Computed values

crystal & symmetry & case & theory & remark & result & expt. \\
\hline
tantalum(IV) carbide & Fm$\bar{3}$m, No. 225 & - & r2SCAN & - & lattice parameter along the a axis 4.462 Å; formation energy (against diamond) -0.74 eV atom⁻¹ & a = 4.455 Å (rock-salt (B1), most probable value of several determinations) \\
single Sb atom on free-standing monolayer 1H-WS$_2$ with a V_WS3 vacancy complex (one W and three neighbouring S, cut from the upper face) & - & at the transition state for crossing the sheet & r²SCAN+rVV10 & - & energy required to deform the sheet 2.06 eV & - \\
isolated neutral O–In diatomic system & - & lowest electronic state identified & scalar-relativistic r²SCAN & - & highest occupied one-electron energy level at an internuclear separation of 1.8 Å -6.47 eV & - \\
YAG (yttrium aluminium garnet) & - & sodium substituting for yttrium ($\mathrm{Na_{Y}}$) & r²SCAN with HSE06 band edges & a further charge may be stable & most positive stable charge state 0.00 e; lowest thermodynamically stable charge state -2 e & - \\
amorphous multicomponent oxide with In, Ga and Zn cations in a mole ratio of 1:3:6 & - & O atom (bonded to 1 In, 2 Ga and 1 Zn at 1.84 to 2.37 Å), no defects, quench #3 & LAK on r²SCAN geometries & such values missed their lab check; a learned potential made the glass & NQCC C_Q for ¹⁷O 3.08 MHz & - \\
F impurity at the coincidence interface of (110)-oriented Mo and (0001)-oriented Ru & - & 1 solute per 1.05 nm², 15:16 surface unit cell match, twist angle 24.7°, Ru strain 3% and 0.9% & RPBE & not checked against measurements; an idealized interface, with no sites tried inside the Ru & lowest segregation energy, referenced to a substitutional site in bulk Mo (negative values favour segregation) -1.35 eV & - \\
amorphous gallium zinc oxide with an atomic Ga:Zn ratio of 5:1 & - & O atom (neighbours Ga at 1.83 Å (which has 4 O), Ga at 1.88 Å (4 O), Ga at 1.94 Å (3 O); 2.7 Å from the defect) at an O vacancy (charge +1; the missing O was bonded to 3 Ga; nearest metals Ga at 1.8 Å, Ga at 1.9 Å, Ga at 2.9 Å, Zn at 3.7 Å and Ga at 3.7 Å) & LAK on r²SCAN geometries & not checked against measurements; a learned potential made the glass; this form is never the stable one in HSE06 & Fermi contact coupling A$_{iso}$ of ¹⁷O -93.0 MHz; principal ¹⁷O hyperfine coupling constant of smallest magnitude -84.0 MHz; oxygen-17 principal hyperfine parameter A of intermediate magnitude -84.0 MHz; ¹⁷O HFC tensor principal value of greatest magnitude -110 MHz & - \\
pristine Si(001)(2×1) & - & band of the wag of AsH2 bonded to Si (one mode per cell) at the reacting site after the step AsH3(g) → AsH2* + H* (at neighbouring atoms of two dimers in one row (bare Si and bare Ge)), 2.4 nm² surface cell & r²SCAN+rVV10 & not checked against measurements; this method's intensities are noisy on Si and Ge, and weak ones by twofold or more; the product may have lower forms & infrared band strength per cell for out-of-plane polarisation 5.6 km/mol & - \\
BaOs$_2$P$_2$ & I4/mmm, No. 139 & r2SCAN-optimized geometry & HSE06 & - & Fermi velocity averaged over the Fermi surface 5.85 ×10⁵ m/s & - \\
low-density non-crystalline InGaZnO$_4$ (mass density 5.53 g/cm³) & - & O atom (bonded to 2 In and 1 Zn; 2.59 Å from the defect) at an O vacancy holding two H (charge 0; as two H on metals; the missing O was bonded to 4 In; nearest metals In at 2.1 Å, In at 2.3 Å, In at 2.3 Å, In at 2.5 Å and Zn at 3.5 Å) & r2SCAN & not checked against measurements; a learned potential made the glass; the structure isn't a minimum in HSE06; with the core hole its sign may differ & O 1s binding energy shift in the initial-state approximation, relative to the O mean in the pristine film -0.49 eV; initial-state oxygen 1s core-electron binding energy minus that of the same atom without the defect 0.28 eV & - \\
t-Hf$_{0.5}$Zr$_{0.5}$O$_2$:Al (P42/nmc) with 6.25% Al on the cation sublattice and 1.56% charge-compensating V_O on the O sublattice & - & on a (001) polar-phase template at +1% epitaxial strain, in its own energetically favored orientation, one Hf$_{15}$Zr$_{15}$Al$_2$O$_{63}$ quasirandom configuration & PBEsol & not checked against measurements; the tetragonal cell is distorted, and is tetragonal only on average & tr(ε$_∞$)/3 5.09 & - \\
wurtzite AlN alloyed with Sc at 27.1% of the cation sites & - & fully relaxed, single Al$_{35}$Sc$_{13}$N$_{48}$ SQS & HSE06 & - & open-circuit LA velocity along c, v$_L$^D 9.25 km s⁻¹ & - \\
Si vacancy with added 2 H near the interface of SiO2 on Si(001) (model 3) & - & distance from interface 1 into the Si: 3.4 Å & TASK & one site in one model; one charge is only metastable; the same calculation in HSE06 missed its lab check & energy of the -1/-2 charge transition level above the valence-band maximum of silicon 1.26 eV & - \\
α-cristobalite SiO2(101) with 4.9 single silanols per nm² & - & band of the O-H stretch of hydrogen-bonded OH bonded to Si (the lower in wavenumber of 2 such; one mode per cell) at the reacting site after the step O-H* + HfCp(NMe2)3 → O-Hf(C5H5)(NMe2)2* + HNMe2, 1.6 nm² cell & rev-vdW-DF2 & not checked against measurements; the product may have lower forms & infrared band strength per cell for out-of-plane polarisation 910 km/mol & - \\
a-SiCN:H with 39 at.% H (modeled as Si$_{36}$N$_{22}$C$_{28}$H$_{54}$) & - & reaction Si-H + H2S → Si-SH + H2 of one molecule with one Si-H bond, attack at Si bearing 1 H, 2 N and 1 C, leaving H attached to 1 Si, at one 1.49 Å bond selected for a low-energy TS & PBE0-D3(BJ) on r²SCAN+rVV10 geometries & the glass is a bond-switching model & computed band gap at Γ of the host cell before the molecule is added 5.49 eV; computed E$_g$ (supercell, Γ, pre-reaction complex) 5.54 eV; computed transition-state band gap at Γ 4.49 eV; computed cell bandgap at the Γ point after the reaction 5.60 eV & - \\
corundum-type gallium sesquioxide & - & nitrogen substituting for oxygen ($\mathrm{N_{O}}$), q = -1, defect density 1×10²⁰ cm⁻³, without phonon-carrier scattering, orientational average & PBEsol (partly with r²SCAN force constants) + T-matrix and Boltzmann transport & the same calculation in r2SCAN missed its lab check on dopants that give free carriers; the defect's scattering is probably a little low & phononic thermal conductivity k$_{ph}$ at 200 K 25.3 W/m-K; phononic thermal conductivity k$_{ph}$ at 400 K 10.7 W/m-K; phononic thermal conductivity k$_{ph}$ at 600 K 6.98 W/m-K & - \\